Calculated properties

Q: What does binary-encounter-Bethe (BEB) theory on Hartree-Fock orbitals with an ωB97M-V threshold give for gaseous AsH2(SiH3) (name: (silyl)arsine) (remark: this method missed its lab check)?
A: The maximum of the total ionization cross section σ_ion(E) for electron collisions is 9.27 Å².

Q: What does binary-encounter-Bethe (BEB) theory on G0W0 levels//ωB97X-D3(BJ) give for gaseous AlCl2(OCH2CF3) (name: dichloro(2,2,2-trifluoroethoxo)aluminium) (remark: this method missed its lab check)?
A: The maximum of the total ionization cross section σ_ion(E) for electron collisions is 17.3 Å².

Task: estimate the binary-encounter-Bethe (BEB) theory on G0W0 levels//ωB97X-D3(BJ) result for gaseous TaO2(OH) (name: hydroxodioxotantalum) (remark: not checked against measurements).
Answer: maximum of the total ionization cross section σ_ion(E) for electron collisions 10.2 Å² and peak position of the electron-impact ionization cross section 88 eV

Task: estimate the binary-encounter-Bethe (BEB) theory on G0W0 levels//ωB97X-D3(BJ) result for gaseous WSCl2 (name: dichlorosulfidotungsten) (remark: not checked against measurements; a ground state's spin is unsure).
Answer: maximum of the total ionization cross section σ_ion(E) for electron collisions 15.8 Å² and peak position of the electron-impact ionization cross section 66 eV

Task: estimate the binary-encounter-Bethe (BEB) theory on Hartree-Fock orbitals with an ωB97M-V threshold result for gaseous InCl2(NHtBu) (name: (tert-butylamido)dichloroindium) (remark: this method missed its lab check).
Answer: maximum of the total ionization cross section σ_ion(E) for electron collisions 21.9 Å²

Q: What does binary-encounter-Bethe (BEB) theory on Hartree-Fock orbitals with an ωB97M-V threshold give for gaseous Sn(iPr)(NMe2) (name: (dimethylamido)(isopropyl)tin) (remark: this method missed its lab check)?
A: The maximum of the total ionization cross section σ_ion(E) for electron collisions is 20.4 Å².

Q: What does binary-encounter-Bethe (BEB) theory on G0W0 levels//ωB97X-D3(BJ) give for gaseous Fe(CO)2 (name: dicarbonyliron) (remark: not checked against measurements)?
A: The maximum of the total ionization cross section σ_ion(E) for electron collisions is 10.9 Å² and the peak position of the electron-impact ionization cross section is 96 eV.

Task: estimate the binary-encounter-Bethe (BEB) theory on Hartree-Fock orbitals with an ωB97M-V threshold result for gaseous SnH2Me2 (name: dihydridodimethyltin) (remark: this method missed its lab check).
Answer: maximum of the total ionization cross section σ_ion(E) for electron collisions 10.7 Å²

Q: What does binary-encounter-Bethe (BEB) theory on G0W0 levels//ωB97X-D3(BJ) give for gaseous MoOCl(NEt2) (name: chloro(diethylamido)oxomolybdenum) (remark: not checked against measurements; a ground state's spin is unsure)?
A: The maximum of the total ionization cross section σ_ion(E) for electron collisions is 24.2 Å² and the peak position of the electron-impact ionization cross section is 75 eV.

Task: estimate the binary-encounter-Bethe (BEB) theory on Hartree-Fock orbitals with an ωB97M-V threshold result for gaseous Sn(SiH3)4 (name: tetrakis(silyl)tin) (remark: this method missed its lab check).
Answer: maximum of the total ionization cross section σ_ion(E) for electron collisions 22.4 Å²

Q: What does binary-encounter-Bethe (BEB) theory on G0W0 levels//ωB97X-D3(BJ) give for gaseous Hf(NMe2)4 (name: tetrakis(dimethylamido)hafnium (TDMAH)) (remark: not checked against measurements)?
A: The maximum of the total ionization cross section σ_ion(E) for electron collisions is 40.8 Å² and the peak position of the electron-impact ionization cross section is 72 eV.

Task: estimate the binary-encounter-Bethe (BEB) theory on G0W0 levels//ωB97X-D3(BJ) result for gaseous FeO2 (name: iron dioxide) (remark: not checked against measurements; a ground state's spin is unsure).
Answer: maximum of the total ionization cross section σ_ion(E) for electron collisions 6.83 Å² and peak position of the electron-impact ionization cross section 102 eV

Task: estimate the binary-encounter-Bethe (BEB) theory on G0W0 levels//ωB97X-D3(BJ) result for gaseous OsF5 (name: osmium pentafluoride) (remark: not checked against measurements).
Answer: maximum of the total ionization cross section σ_ion(E) for electron collisions 10.5 Å² and peak position of the electron-impact ionization cross section 114 eV

Task: estimate the binary-encounter-Bethe (BEB) theory on Hartree-Fock orbitals with an ωB97M-V threshold result for gaseous SnH(OH)3 (name: hydridotrihydroxotin) (remark: this method missed its lab check).
Answer: maximum of the total ionization cross section σ_ion(E) for electron collisions 8.67 Å²

Task: estimate the binary-encounter-Bethe (BEB) theory on G0W0 levels//ωB97X-D3(BJ) result for gaseous SnBrI2 (name: bromodiiodotin) (remark: this method missed its lab check).
Answer: maximum of the total ionization cross section σ_ion(E) for electron collisions 19.7 Å²

Q: What does binary-encounter-Bethe (BEB) theory on G0W0 levels//ωB97X-D3(BJ) give for gaseous SnH2Cl (name: chlorodihydridotin) (remark: this method missed its lab check)?
A: The maximum of the total ionization cross section σ_ion(E) for electron collisions is 8.79 Å².

Task: estimate the binary-encounter-Bethe (BEB) theory on G0W0 levels//ωB97X-D3(BJ) result for gaseous Co(O)H2 (name: dihydridooxocobalt) (remark: not checked against measurements; a species has a lower, rearranged form).
Answer: maximum of the total ionization cross section σ_ion(E) for electron collisions 6.07 Å² and peak position of the electron-impact ionization cross section 107 eV

Q: What does binary-encounter-Bethe (BEB) theory on G0W0 levels//ωB97X-D3(BJ) give for gaseous Rh(OMe)3 (name: trimethoxorhodium) (remark: not checked against measurements)?
A: The maximum of the total ionization cross section σ_ion(E) for electron collisions is 21.1 Å² and the peak position of the electron-impact ionization cross section is 82 eV.

Task: estimate the binary-encounter-Bethe (BEB) theory on G0W0 levels//ωB97X-D3(BJ) result for gaseous CoCl(OH) (name: chloro(hydroxo)cobalt) (remark: not checked against measurements).
Answer: maximum of the total ionization cross section σ_ion(E) for electron collisions 8.59 Å² and peak position of the electron-impact ionization cross section 91 eV

Q: What does binary-encounter-Bethe (BEB) theory on Hartree-Fock orbitals with an ωB97M-V threshold give for gaseous ZnMe(tBu) (name: (tert-butyl)(methyl)zinc) (remark: this method missed its lab check)?
A: The maximum of the total ionization cross section σ_ion(E) for electron collisions is 16.8 Å².

Task: estimate the binary-encounter-Bethe (BEB) theory on Hartree-Fock orbitals with an ωB97M-V threshold result for gaseous AlCl3(NHMe2) (name: trichloro(dimethylamine)aluminium) (remark: this method missed its lab check).
Answer: maximum of the total ionization cross section σ_ion(E) for electron collisions 19.0 Å²

Task: estimate the binary-encounter-Bethe (BEB) theory on G0W0 levels//ωB97X-D3(BJ) result for gaseous GeH3(NH2) (name: aminogermane) (remark: this method missed its lab check).
Answer: maximum of the total ionization cross section σ_ion(E) for electron collisions 7.54 Å²

Q: What does binary-encounter-Bethe (BEB) theory on Hartree-Fock orbitals with an ωB97M-V threshold give for gaseous SnEtCl3 (name: trichloro(ethyl)tin) (remark: this method missed its lab check)?
A: The maximum of the total ionization cross section σ_ion(E) for electron collisions is 17.4 Å².

Task: estimate the binary-encounter-Bethe (BEB) theory on Hartree-Fock orbitals with an ωB97M-V threshold result for gaseous InH2F (name: fluorodihydridoindium) (remark: this method missed its lab check).
Answer: maximum of the total ionization cross section σ_ion(E) for electron collisions 5.48 Å²